Relaxed structures from a DFT study of an In vacancy near the interface of pseudomorphic In0.5Ga0.5As on InP(001)

They can include metastable forms and reference structures, such as a clean host or a free molecule. Learned potentials proposed many of the starting structures, and made any amorphous part.

A periodic cell (As56Ga24In71P40, net moment 3 μB), relaxed in HSE06:
191
Lattice="11.8138 0 0 0 11.8138 0 0 0 35.5036" pbc="T T T"
As 4.375 1.571 0.763
As 10.278 1.565 0.769
As 7.434 4.345 0.762
As 1.529 4.354 0.772
As 4.372 7.476 0.768
As 10.281 7.478 0.762
As 1.528 10.253 0.762
As 7.435 10.256 0.769
In 5.905 0.01 2.216
In 11.812 0 2.215
Ga 2.953 2.958 2.245
Ga 8.855 2.959 2.245
In 0 5.925 2.22
In 5.904 5.908 2.211
Ga 2.948 8.868 2.245
Ga 8.862 8.865 2.243
As 1.593 1.466 3.694
As 7.5 1.469 3.708
As 4.309 4.452 3.703
As 10.218 4.452 3.691
As 1.591 7.392 3.715
As 7.505 7.37 3.693
As 4.302 10.364 3.697
As 10.219 10.35 3.706
In 5.904 8.866 5.141
Ga 2.944 0.01 5.185
Ga 8.867 0.005 5.182
In 0 2.963 5.155
In 5.9 2.958 5.175
Ga 2.946 5.913 5.182
Ga 8.865 5.91 5.175
In 0.001 8.882 5.199
As 10.238 1.484 6.639
As 1.587 4.429 6.638
As 7.508 4.437 6.643
As 4.317 7.399 6.625
As 7.491 10.335 6.624
As 4.296 1.485 6.651
As 10.236 7.362 6.656
As 1.568 10.394 6.683
Ga 2.913 2.946 8.145
Ga 8.887 2.952 8.116
In 5.91 5.921 8.094
Ga 2.941 8.87 8.092
Ga 8.87 8.867 8.087
In 5.896 11.81 8.093
In 0.032 0.119 8.209
In 11.806 5.852 8.156
As 7.486 1.481 9.544
As 4.327 4.433 9.543
As 10.233 10.348 9.547
As 1.591 7.381 9.556
As 7.509 7.389 9.553
As 4.293 10.351 9.557
As 10.266 4.343 9.656
As 1.499 1.682 9.759
Ga 8.857 0.007 10.989
Ga 2.921 0.059 11.008
In 5.902 2.954 11.021
Ga 2.911 5.846 11.01
Ga 8.875 5.889 11.028
In -0.001 8.861 11.018
In 5.886 8.854 11.026
As 1.477 4.245 12.279
As 10.227 1.511 12.432
As 4.343 1.448 12.488
As 7.468 4.46 12.484
As 4.29 7.347 12.467
As 10.235 7.365 12.48
As 7.495 10.342 12.474
As 1.591 10.355 12.468
Ga 2.915 2.943 13.846
In 0.018 0.041 13.925
Ga 8.86 2.99 13.898
In 0.016 5.797 13.859
Ga 2.941 8.847 13.906
Ga 8.864 8.856 13.914
In 5.884 5.918 13.978
In 5.913 11.793 13.98
As 1.576 7.353 15.346
As 1.603 1.511 15.4
As 7.519 1.501 15.39
As 4.272 4.389 15.374
As 10.222 4.402 15.401
As 7.499 7.416 15.408
As 4.301 10.29 15.406
As 10.221 10.334 15.374
Ga 8.867 0.002 16.837
Ga 2.938 5.895 16.824
Ga 8.861 5.907 16.833
Ga 2.946 11.806 16.832
In 5.891 2.95 16.876
In 11.811 2.946 16.901
In 11.811 8.838 16.85
In 5.901 8.855 16.915
As 4.365 1.376 18.32
As 10.274 1.379 18.334
As 1.532 4.52 18.33
As 7.435 4.518 18.312
As 4.354 7.275 18.323
As 10.273 7.295 18.318
As 1.529 10.407 18.307
As 7.447 10.434 18.327
In 5.904 0.001 19.932
In 2.951 2.949 19.885
In 8.851 2.951 19.884
In 5.901 5.898 19.927
In 11.809 5.909 19.929
In 2.946 8.854 19.884
In 8.859 8.859 19.887
In 0 11.796 19.924
P 1.468 1.487 21.379
P 7.373 1.497 21.388
P 4.433 4.404 21.387
P 10.335 4.41 21.381
P 1.466 7.402 21.388
P 7.372 7.4 21.38
P 4.431 10.312 21.381
P 10.34 10.312 21.389
In 2.95 5.904 22.847
In 8.855 5.906 22.847
In 2.951 11.81 22.847
In 8.857 11.812 22.848
In 11.809 2.949 22.874
In 5.903 2.951 22.887
In 5.903 8.857 22.88
In 11.81 8.857 22.888
P 4.42 1.466 24.341
P 10.329 1.47 24.338
P 1.476 4.433 24.337
P 7.385 4.436 24.342
P 4.421 7.375 24.34
P 10.326 7.374 24.341
P 1.479 10.342 24.342
P 7.384 10.341 24.339
In 11.811 0 25.819
In 2.949 2.952 25.818
In 8.858 2.953 25.818
In 5.903 5.907 25.82
In 11.81 5.904 25.818
In 2.95 8.859 25.819
In 8.856 8.86 25.819
In 5.904 11.812 25.82
P 1.472 1.477 27.295
P 7.379 1.477 27.294
P 4.427 4.43 27.293
P 10.335 4.43 27.295
P 1.471 7.382 27.293
P 7.378 7.384 27.295
P 4.428 10.337 27.295
P 10.335 10.337 27.294
In 2.95 0.001 28.774
In 8.858 0.001 28.773
In 5.904 2.954 28.772
In 11.811 2.954 28.773
In 2.95 5.907 28.773
In 8.857 5.908 28.773
In 5.904 8.861 28.773
In 11.811 8.861 28.773
P 4.421 1.485 30.249
P 10.329 1.485 30.248
P 1.478 4.425 30.248
P 7.385 4.425 30.249
P 4.422 7.392 30.248
P 10.329 7.392 30.249
P 1.478 10.332 30.249
P 7.385 10.332 30.248
In 5.904 0.002 31.708
In 11.811 0.004 31.71
In 2.95 2.956 31.746
In 8.858 2.956 31.745
In 5.904 5.91 31.709
In 11.811 5.908 31.709
In 2.951 8.863 31.745
In 8.857 8.863 31.745
P 1.467 1.462 33.208
P 7.375 1.458 33.203
P 4.432 4.455 33.204
P 10.341 4.453 33.206
P 1.468 7.365 33.203
P 7.374 7.367 33.206
P 4.434 10.361 33.205
P 10.339 10.362 33.203
In 2.952 0.004 34.709
In 8.857 0.004 34.709
In 5.904 2.957 34.659
In 11.811 2.959 34.67
In 2.951 5.911 34.709
In 8.858 5.911 34.709
In 5.904 8.865 34.665
In 11.812 8.865 34.658

A periodic cell (As112Ga48In143P80, charge +3), relaxed in HSE06:
383
Lattice="11.8138 11.8138 0 -11.8138 11.8138 0 0 0 35.5036" pbc="T T T"
As -1.542 1.572 0.738
As 1.528 4.339 0.738
As -1.547 7.482 0.743
As 4.362 7.476 0.743
As 1.522 10.249 0.743
As 7.437 10.246 0.74
As -7.448 13.383 0.742
As 4.362 13.391 0.741
As -4.379 16.147 0.743
As 7.434 16.158 0.741
As -1.538 19.288 0.74
As 1.533 22.059 0.741
As -7.448 7.484 0.754
As -4.381 10.247 0.754
As -1.552 13.38 0.759
As 1.53 16.162 0.752
Ga 2.944 2.954 2.211
In -5.91 5.912 2.173
In -0.009 5.91 2.156
In 5.899 5.904 2.16
Ga -8.868 8.869 2.23
Ga -2.962 8.861 2.229
Ga 2.943 8.867 2.212
Ga 8.855 8.857 2.209
In -5.919 11.817 2.175
In -0.015 11.807 2.178
In 5.898 11.818 2.156
In 11.806 11.813 2.156
Ga -2.975 14.764 2.235
Ga 2.952 14.78 2.224
Ga 8.85 14.769 2.21
In -0.005 17.731 2.179
As -1.61 4.463 3.658
As 4.299 4.452 3.665
As -4.315 7.361 3.683
As 1.582 7.365 3.661
As -7.516 10.374 3.687
As -1.611 10.354 3.691
As 4.3 10.367 3.657
As 10.213 10.356 3.655
As -10.223 13.264 3.66
As -4.341 13.267 3.695
As 1.583 13.279 3.658
As 7.492 13.271 3.658
As -1.607 16.268 3.667
As 4.313 16.278 3.68
As -4.316 19.17 3.656
As 1.591 19.187 3.684
In -0.018 2.949 5.071
Ga 2.952 5.923 5.123
In -0.014 8.843 5.12
In -5.916 8.866 5.112
In 5.904 8.865 5.079
Ga 2.949 11.836 5.122
Ga 8.84 11.798 5.116
In -5.953 14.764 5.133
In -0.009 14.772 5.106
In 5.915 14.773 5.112
Ga -2.962 17.722 5.138
In -0.009 20.691 5.118
Ga -2.958 5.902 5.155
Ga -8.882 11.825 5.164
Ga -2.97 11.815 5.164
Ga 2.95 17.73 5.157
As -4.305 4.421 6.631
As 1.565 4.431 6.569
As -1.593 7.368 6.644
As 4.317 7.401 6.588
As -4.339 10.328 6.625
As 7.482 10.323 6.588
As -10.244 10.355 6.637
As 1.565 10.364 6.572
As -1.599 13.308 6.606
As 4.312 13.309 6.591
As 10.215 13.286 6.561
As -4.331 16.226 6.598
As 1.58 16.238 6.598
As -1.589 19.197 6.593
As 4.317 19.221 6.618
As -7.555 13.314 6.668
In 5.918 5.922 8.032
Ga 2.967 8.929 7.994
In 5.889 11.809 8.03
Ga 8.849 14.696 8.046
Ga -2.97 20.655 8.035
Ga 2.853 2.994 8.09
In 0.001 5.854 8.073
Ga -2.965 8.858 8.083
In -5.929 11.82 8.078
In -0.008 11.833 8.062
In 11.746 11.816 8.064
Ga -2.959 14.775 8.074
Ga 2.946 14.773 8.058
In -0.002 17.719 8.057
In 5.897 17.72 8.066
Ga 2.939 20.684 8.082
As 1.549 7.465 9.468
As 4.311 10.347 9.532
As 10.21 10.297 9.522
As -1.604 10.354 9.537
As -4.331 13.296 9.544
As 1.586 13.301 9.534
As 7.467 13.281 9.525
As -1.588 16.245 9.537
As 4.306 16.247 9.535
As -4.319 19.192 9.537
As 1.589 19.19 9.539
As 1.399 1.573 9.644
As -1.527 4.286 9.598
As 4.309 4.418 9.551
As -4.304 7.359 9.552
As -7.543 10.379 9.562
Ga 3.274 6.292 10.668
Ga 8.858 11.802 10.923
Ga -2.956 5.852 11.019
In -5.929 8.858 11.007
In 0.012 8.934 11.015
In 5.961 8.922 10.98
Ga -8.946 11.823 11.05
Ga -2.953 11.833 11.012
Ga 2.962 11.844 10.989
In -5.863 14.798 11.036
In 0.002 14.775 11.008
In 5.886 14.767 10.994
Ga -2.931 17.731 10.993
Ga 2.945 17.714 11.007
In -0.007 20.65 10.999
As 0.008 3.06 11.125
As -1.517 1.523 12.335
As -1.605 7.41 12.424
As -4.345 4.436 12.477
As 4.368 7.42 12.505
As -10.239 10.309 12.491
As -4.327 10.343 12.46
As 1.588 10.392 12.479
As 7.529 10.386 12.483
As -7.477 13.275 12.464
As -1.58 13.288 12.48
As 4.321 13.29 12.48
As -4.275 16.254 12.485
As 1.583 16.252 12.481
As -1.58 19.185 12.484
As 4.317 19.183 12.476
Ga -2.944 2.964 13.865
Ga -2.981 8.884 13.944
Ga 2.954 8.929 13.907
In -11.803 11.819 13.917
Ga 2.95 14.774 13.93
Ga 2.963 20.649 13.949
Ga -2.94 20.678 13.919
In -5.882 11.778 13.998
In -0.006 11.838 13.991
In 5.909 11.828 13.962
Ga -2.928 14.757 13.95
In -5.845 17.713 13.955
In 0.005 17.714 13.976
In 5.892 17.727 13.983
In -0.276 6.171 14.241
Ga -8.541 14.419 14.302
As 4.342 4.441 15.441
As -4.306 7.4 15.419
As 1.662 7.4 15.406
As -7.497 10.295 15.429
As -1.59 10.309 15.417
As 4.325 10.321 15.418
As 10.226 10.343 15.388
As -4.3 13.306 15.422
As 1.602 13.324 15.424
As 7.545 13.318 15.378
As -1.588 16.219 15.427
As 4.31 16.218 15.418
As -4.301 19.236 15.419
As 1.599 19.212 15.425
As -1.612 4.345 15.451
As -10.25 13.238 15.503
Ga -2.977 5.912 16.901
Ga 2.95 5.889 16.931
In -5.896 8.849 16.939
In 0.008 8.87 16.93
In 5.916 8.866 16.921
Ga -8.835 11.738 16.94
Ga -2.946 11.805 16.883
Ga 2.961 11.826 16.863
Ga 8.869 11.818 16.857
In 0.007 14.77 16.931
In 5.927 14.767 16.891
Ga -2.942 17.724 16.865
Ga 2.957 17.715 16.877
In 0.003 20.683 16.899
In 0.019 2.957 16.992
In -5.864 14.747 16.96
As -1.522 7.286 18.347
As 1.555 10.428 18.342
As 7.453 10.437 18.339
As -1.529 13.195 18.348
As 4.394 13.201 18.331
As -1.531 19.118 18.335
As -4.373 4.507 18.357
As 1.544 4.521 18.395
As 4.384 7.295 18.351
As -10.287 10.395 18.384
As -4.364 10.423 18.355
As -7.435 13.191 18.36
As 10.278 13.187 18.36
As -4.356 16.347 18.359
As 1.541 16.336 18.354
As 4.377 19.097 18.354
In -2.949 2.948 19.93
In -2.947 8.858 19.922
In 2.958 8.859 19.924
In -8.842 14.749 19.947
In -2.943 14.761 19.922
In 2.967 14.764 19.906
In 2.964 20.65 19.939
In -2.949 20.676 19.911
In -0.007 5.917 19.992
In -5.894 11.804 19.976
In 0.004 11.808 19.959
In 5.913 11.816 19.956
In -5.901 17.718 19.973
In 0.002 17.726 19.954
In 5.908 17.717 19.97
In 0.002 23.622 19.98
P 1.472 1.492 21.418
P -1.47 4.404 21.416
P -4.429 7.399 21.405
P 1.478 7.408 21.414
P 7.383 7.409 21.402
P -7.373 10.311 21.41
P -1.462 10.312 21.405
P 4.444 10.317 21.4
P -4.43 13.311 21.409
P 1.481 13.307 21.392
P 7.38 13.307 21.408
P -7.369 16.222 21.416
P -1.465 16.226 21.399
P 4.441 16.216 21.406
P 1.469 19.208 21.415
P -1.472 22.125 21.411
In 0.003 2.951 22.92
In -2.954 5.905 22.88
In 2.957 5.905 22.881
In -5.9 8.855 22.91
In 0.003 8.862 22.916
In 5.911 8.861 22.907
In -8.855 11.805 22.881
In -2.947 11.81 22.872
In 2.958 11.813 22.868
In 8.861 11.81 22.877
In -5.898 14.763 22.916
In 0.007 14.764 22.896
In 5.909 14.764 22.911
In -2.95 17.72 22.869
In 2.956 17.711 22.875
In 0.002 20.67 22.912
P -1.475 13.284 24.348
P -4.425 4.434 24.358
P 1.484 4.437 24.36
P -1.479 7.375 24.357
P 4.429 7.378 24.356
P -10.332 10.34 24.358
P -4.42 10.342 24.354
P 1.487 10.346 24.355
P 7.389 10.342 24.357
P -7.386 13.282 24.357
P 4.426 13.281 24.354
P 10.332 13.281 24.358
P 1.483 16.244 24.354
P -4.42 16.253 24.355
P -1.482 19.188 24.355
P 4.428 19.186 24.353
In 0.001 5.907 25.838
In -2.951 8.859 25.835
In 2.956 8.861 25.835
In -5.903 11.811 25.834
In 0.003 11.815 25.832
In 5.906 11.812 25.836
In -8.857 14.765 25.837
In -2.948 14.766 25.83
In 2.954 14.763 25.833
In 8.86 14.765 25.837
In -5.904 17.72 25.835
In 0.001 17.716 25.831
In 5.907 17.718 25.835
In -2.953 20.671 25.835
In 2.956 20.669 25.833
In 0 23.625 25.837
P 1.475 1.476 27.301
P -1.476 4.43 27.302
P 4.433 4.431 27.301
P -4.432 7.383 27.3
P 1.476 7.385 27.302
P 7.382 7.383 27.303
P -7.382 10.335 27.299
P -1.474 10.339 27.299
P 4.431 10.338 27.304
P 10.337 10.335 27.303
P -4.429 13.291 27.298
P 1.475 13.29 27.302
P 7.38 13.289 27.303
P -1.475 16.243 27.3
P 4.43 16.242 27.301
P 1.475 19.194 27.299
In -0.001 2.953 28.775
In -2.955 5.907 28.776
In 2.953 5.907 28.776
In -5.908 8.859 28.774
In -0.001 8.862 28.776
In 5.906 8.86 28.777
In -8.86 11.812 28.774
In -2.953 11.814 28.774
In 2.951 11.814 28.779
In 8.858 11.812 28.777
In -5.905 14.766 28.774
In -0.001 14.767 28.776
In 5.904 14.767 28.777
In -2.953 17.719 28.776
In 2.952 17.719 28.776
In -0.001 20.67 28.775
P -1.485 1.484 30.246
P 1.48 4.424 30.245
P -7.391 7.391 30.244
P -1.485 7.393 30.246
P 4.423 7.392 30.248
P -4.427 10.331 30.244
P 1.478 10.332 30.25
P 7.386 10.33 30.249
P -7.389 13.297 30.244
P -1.484 13.298 30.246
P -4.426 16.236 30.247
P 1.479 16.237 30.248
P 7.385 16.239 30.247
P -1.483 19.202 30.248
P 1.481 22.143 30.244
P 4.42 13.3 30.251
In 2.951 2.953 31.732
In -0.004 5.908 31.695
In 5.905 5.906 31.697
In -8.862 8.86 31.734
In -2.958 8.862 31.735
In 2.95 8.862 31.736
In 8.857 8.858 31.736
In -5.909 11.813 31.696
In -0.005 11.816 31.701
In 5.902 11.814 31.7
In 11.811 11.813 31.695
In -2.955 14.766 31.737
In 2.947 14.769 31.74
In 8.856 14.768 31.733
In -0.002 17.718 31.702
In 5.902 17.723 31.699
P -1.476 4.455 33.191
P 4.432 4.452 33.191
P -4.443 7.367 33.194
P 1.464 7.364 33.193
P -7.38 10.359 33.193
P -1.479 10.362 33.195
P 4.429 10.361 33.197
P 10.34 10.359 33.192
P -10.346 13.269 33.19
P -4.44 13.268 33.194
P 1.46 13.275 33.2
P 7.372 13.272 33.193
P -1.473 16.262 33.199
P 4.43 16.271 33.196
P -4.44 19.175 33.195
P 1.469 19.177 33.193
In -0.006 2.954 34.632
In -5.912 8.863 34.643
In -0.008 8.862 34.636
In 5.901 8.86 34.638
In -5.913 14.766 34.636
In 5.901 14.771 34.637
In -0.003 20.674 34.636
In -2.96 5.91 34.683
In 2.948 5.908 34.681
In -8.864 11.814 34.682
In -2.962 11.814 34.691
In 2.945 11.818 34.687
In 8.855 11.814 34.681
In -0.009 14.767 34.656
In -2.958 17.717 34.686
In 2.95 17.727 34.691

A periodic cell (As112Ga48In143P80, charge +2, net moment 1 μB), relaxed in HSE06:
383
Lattice="11.8138 11.8138 0 -11.8138 11.8138 0 0 0 35.5036" pbc="T T T"
As -1.541 1.572 0.742
As 1.528 4.34 0.741
As -1.546 7.482 0.746
As 4.362 7.476 0.746
As 1.523 10.249 0.746
As 7.437 10.247 0.744
As -7.448 13.383 0.746
As 4.362 13.391 0.745
As -4.379 16.149 0.746
As 7.435 16.158 0.744
As -1.539 19.288 0.744
As 1.533 22.06 0.745
As -7.448 7.483 0.756
As -4.381 10.248 0.756
As -1.551 13.38 0.762
As 1.529 16.162 0.756
Ga 2.944 2.955 2.218
In -5.909 5.912 2.18
In -0.008 5.91 2.164
In 5.898 5.904 2.168
Ga -8.868 8.869 2.236
Ga -2.962 8.862 2.234
Ga 2.943 8.866 2.22
Ga 8.855 8.858 2.217
In -5.919 11.817 2.182
In -0.014 11.807 2.185
In 5.898 11.819 2.164
In 11.807 11.814 2.165
Ga -2.975 14.766 2.239
Ga 2.952 14.779 2.23
Ga 8.852 14.77 2.217
In -0.007 17.73 2.187
As -1.609 4.463 3.664
As 4.298 4.454 3.671
As -4.315 7.362 3.687
As 1.582 7.366 3.667
As -7.516 10.374 3.69
As -1.611 10.355 3.694
As 4.3 10.367 3.664
As 10.213 10.357 3.663
As -10.224 13.266 3.667
As -4.339 13.27 3.698
As 1.583 13.279 3.664
As 7.493 13.272 3.664
As -1.61 16.269 3.676
As 4.313 16.277 3.685
As -4.318 19.171 3.664
As 1.591 19.187 3.688
In -0.016 2.953 5.086
Ga 2.95 5.922 5.136
In -0.014 8.844 5.131
In -5.916 8.866 5.12
In 5.901 8.864 5.093
Ga 2.948 11.835 5.133
Ga 8.842 11.802 5.128
In -5.951 14.766 5.141
In -0.011 14.773 5.117
In 5.916 14.775 5.123
In -0.009 20.69 5.126
Ga -2.956 5.905 5.165
Ga -8.88 11.827 5.171
Ga -2.97 11.817 5.17
Ga -2.967 17.722 5.151
Ga 2.951 17.73 5.165
As -4.305 4.423 6.637
As 1.564 4.433 6.582
As 4.313 7.401 6.599
As -4.339 10.331 6.627
As 7.481 10.326 6.595
As -10.242 10.354 6.64
As 1.565 10.361 6.582
As -1.6 13.308 6.614
As 4.313 13.309 6.598
As 10.216 13.288 6.573
As -4.339 16.231 6.612
As 1.58 16.238 6.606
As -1.591 19.199 6.601
As 4.318 19.219 6.624
As -1.592 7.369 6.651
As -7.552 13.316 6.67
Ga 8.843 8.844 8.047
Ga 2.96 8.92 8.017
In 5.889 11.811 8.044
Ga 2.856 2.991 8.104
In -0.001 5.857 8.093
In 5.902 5.92 8.057
Ga -8.872 8.871 8.089
Ga -2.966 8.862 8.093
In -5.928 11.821 8.085
In -0.009 11.83 8.075
In 11.755 11.82 8.075
Ga 8.855 14.706 8.063
Ga -2.963 14.775 8.083
Ga 2.947 14.772 8.072
In -0.002 17.72 8.067
In 5.902 17.723 8.08
As 1.536 7.472 9.489
As 4.309 10.348 9.539
As 10.21 10.304 9.529
As -1.606 10.356 9.545
As 1.587 13.298 9.544
As 7.468 13.284 9.533
As -1.59 16.246 9.543
As 4.309 16.247 9.543
As -4.322 19.195 9.544
As 1.589 19.192 9.545
As 1.408 1.573 9.648
As -1.539 4.304 9.615
As 4.286 4.428 9.574
As -4.305 7.365 9.559
As -7.539 10.378 9.568
As -4.336 13.3 9.553
Ga 3.206 6.264 10.74
Ga 8.862 11.812 10.939
Ga -2.934 5.897 11.049
In -5.921 8.865 11.016
In -0.033 8.905 11.047
In 5.951 8.918 10.992
Ga -8.942 11.83 11.049
Ga -2.961 11.829 11.019
Ga 2.952 11.831 11.008
In -5.88 14.798 11.041
In 0.001 14.772 11.016
In 5.895 14.774 11.012
Ga -2.936 17.73 11.001
Ga 2.949 17.717 11.014
In -0.006 20.656 11.006
As 0.004 3.075 11.141
As -1.526 1.537 12.353
As -4.327 4.438 12.481
As -1.541 7.339 12.496
As 4.363 7.43 12.518
As -10.238 10.316 12.494
As -4.309 10.329 12.474
As 1.587 10.365 12.484
As 7.527 10.387 12.486
As -7.49 13.283 12.475
As -1.58 13.284 12.483
As 4.321 13.289 12.482
As -4.283 16.254 12.486
As 1.584 16.252 12.485
As -1.582 19.187 12.488
As 4.322 19.185 12.48
In 0.141 5.762 13.812
In 0.011 0.018 13.92
Ga -2.92 2.991 13.911
Ga -2.936 8.841 13.939
Ga -2.931 14.756 13.948
Ga 2.953 14.771 13.936
Ga -2.943 20.681 13.926
Ga 2.964 20.652 13.948
In -5.909 5.909 13.979
Ga 2.938 8.901 13.953
In -5.88 11.778 13.99
In 0.001 11.824 13.986
In 5.911 11.832 13.97
In -5.855 17.714 13.958
In 0.004 17.715 13.978
Ga -8.596 14.476 14.272
As -1.538 4.421 15.372
As 4.339 4.448 15.448
As -4.298 7.397 15.416
As 1.61 7.357 15.36
As -7.496 10.298 15.428
As -1.588 10.304 15.414
As 4.325 10.327 15.421
As 10.225 10.349 15.389
As -4.302 13.305 15.421
As 1.602 13.319 15.423
As 7.544 13.323 15.383
As -1.59 16.22 15.427
As 4.314 16.219 15.419
As -4.305 19.237 15.421
As 1.599 19.214 15.425
As -10.258 13.253 15.506
Ga -2.925 5.906 16.848
Ga 2.933 5.932 16.897
In -5.889 8.845 16.927
In 0.01 8.824 16.881
In 5.91 8.87 16.922
Ga -8.839 11.75 16.926
Ga -2.943 11.799 16.872
Ga 2.959 11.82 16.868
Ga 8.868 11.826 16.86
In -5.871 14.75 16.949
In 0.007 14.767 16.925
In 5.933 14.771 16.897
Ga -2.945 17.726 16.863
Ga 2.96 17.714 16.872
In 0.002 20.687 16.896
In -0.023 2.987 16.954
As -4.345 4.518 18.331
As -1.52 7.284 18.339
As 1.54 10.407 18.32
As 7.453 10.437 18.34
As -1.53 13.192 18.345
As 4.392 13.203 18.332
As -1.531 19.119 18.334
As 4.381 19.097 18.349
As 1.544 4.523 18.366
As 4.381 7.297 18.351
As -10.284 10.399 18.378
As -4.364 10.422 18.351
As -7.436 13.193 18.357
As 10.281 13.195 18.355
As -4.358 16.346 18.356
As 1.541 16.335 18.351
In -2.952 2.952 19.918
In -5.889 5.896 19.948
In -2.941 8.852 19.909
In 2.954 8.865 19.912
In 8.865 8.864 19.908
In 0.01 11.796 19.942
In -8.852 14.761 19.926
In -2.943 14.76 19.913
In 2.968 14.764 19.903
In 0.003 17.726 19.948
In 2.966 20.65 19.929
In 0.002 5.911 19.971
In -11.811 11.814 19.97
In -5.894 11.804 19.966
In 5.913 11.817 19.953
In -5.905 17.72 19.965
P 1.475 1.496 21.411
P -1.467 4.406 21.408
P -4.427 7.398 21.398
P 1.478 7.407 21.407
P 7.383 7.408 21.401
P -7.372 10.311 21.407
P -1.462 10.311 21.399
P 4.442 10.318 21.398
P -4.43 13.31 21.405
P 1.479 13.303 21.387
P 7.381 13.31 21.406
P -7.372 16.222 21.409
P -1.465 16.226 21.397
P 4.447 16.219 21.397
P 1.471 19.209 21.411
P -1.469 22.128 21.407
In 0.002 2.953 22.91
In -2.95 5.904 22.87
In 2.956 5.907 22.871
In -5.899 8.853 22.901
In 0.004 8.86 22.906
In 5.909 8.861 22.901
In -8.855 11.808 22.871
In -2.945 11.808 22.863
In 2.957 11.813 22.862
In 8.862 11.812 22.87
In -5.901 14.764 22.907
In 0.008 14.762 22.889
In 5.91 14.765 22.904
In -2.95 17.72 22.863
In 2.961 17.711 22.865
In 0.002 20.671 22.905
P -4.42 10.341 24.349
P -1.476 13.283 24.345
P 1.485 16.243 24.348
P 4.428 19.186 24.35
P -4.423 4.435 24.354
P 1.485 4.437 24.356
P -1.479 7.375 24.354
P 4.429 7.378 24.353
P -10.331 10.341 24.354
P 1.486 10.345 24.351
P 7.389 10.343 24.354
P -7.386 13.282 24.354
P 4.426 13.281 24.352
P 10.333 13.281 24.356
P -4.421 16.252 24.352
P -1.481 19.188 24.352
In -2.953 2.952 25.832
In -5.906 5.904 25.83
In 0.001 5.906 25.832
In -8.858 8.856 25.828
In -2.951 8.859 25.829
In 2.955 8.861 25.83
In -11.813 11.811 25.832
In -5.903 11.81 25.828
In 0.002 11.814 25.827
In 5.906 11.813 25.831
In -8.858 14.765 25.831
In -2.949 14.765 25.825
In 2.954 14.764 25.829
In -5.904 17.72 25.83
In 0.003 17.716 25.825
In -2.953 20.672 25.83
P 1.476 1.476 27.3
P -1.476 4.43 27.301
P -4.431 7.383 27.299
P 1.476 7.385 27.3
P 7.383 7.383 27.301
P -7.382 10.335 27.297
P -1.474 10.338 27.297
P 4.431 10.337 27.302
P -4.429 13.29 27.296
P 1.475 13.289 27.3
P 7.381 13.29 27.301
P -7.381 16.244 27.3
P -1.474 16.242 27.297
P 4.43 16.242 27.299
P 1.475 19.194 27.297
P -1.476 22.149 27.301
In -0.001 2.952 28.773
In -2.955 5.907 28.774
In 2.953 5.907 28.774
In -5.908 8.859 28.772
In -0.001 8.862 28.773
In 5.906 8.86 28.774
In -8.86 11.811 28.772
In -2.953 11.813 28.772
In 2.952 11.814 28.776
In 8.858 11.812 28.775
In -5.905 14.766 28.771
In -0.001 14.766 28.773
In 5.904 14.766 28.775
In -2.953 17.718 28.773
In 2.952 17.719 28.773
In 0 20.67 28.772
P -1.484 1.484 30.246
P 1.48 4.424 30.245
P -7.391 7.391 30.245
P -1.485 7.393 30.246
P 4.423 7.391 30.248
P -4.427 10.331 30.244
P 1.478 10.332 30.249
P 7.386 10.33 30.249
P -7.389 13.297 30.244
P -1.484 13.298 30.246
P -4.425 16.236 30.247
P 1.479 16.237 30.247
P 7.385 16.238 30.247
P -1.483 19.202 30.248
P 1.481 22.142 30.244
P 4.42 13.299 30.25
In 2.951 2.953 31.733
In -0.003 5.908 31.696
In 5.905 5.906 31.698
In -8.862 8.86 31.735
In -2.958 8.862 31.735
In 2.95 8.862 31.736
In 8.858 8.858 31.736
In -5.909 11.813 31.697
In -0.005 11.816 31.702
In 5.902 11.814 31.7
In 11.811 11.812 31.696
In -2.955 14.766 31.738
In 2.947 14.769 31.74
In 8.856 14.768 31.734
In -0.002 17.718 31.702
In 5.902 17.722 31.7
P -1.476 4.454 33.192
P 4.432 4.452 33.193
P -4.442 7.366 33.196
P 1.465 7.364 33.194
P -7.38 10.359 33.194
P -1.478 10.361 33.196
P 4.43 10.361 33.198
P 10.34 10.358 33.194
P -10.346 13.269 33.192
P -4.44 13.268 33.195
P 1.461 13.274 33.201
P 7.373 13.271 33.194
P -1.473 16.262 33.2
P 4.43 16.27 33.197
P -4.44 19.175 33.197
P 1.468 19.177 33.195
In -0.005 2.954 34.636
In -5.912 8.863 34.647
In -0.007 8.862 34.64
In 5.901 8.86 34.642
In -5.913 14.766 34.64
In 5.901 14.771 34.641
In -0.003 20.674 34.641
In -2.959 5.91 34.686
In 2.949 5.908 34.684
In -8.864 11.814 34.686
In -2.961 11.814 34.694
In 2.945 11.818 34.691
In 8.856 11.814 34.685
In -0.009 14.767 34.659
In -2.958 17.718 34.69
In 2.949 17.726 34.695
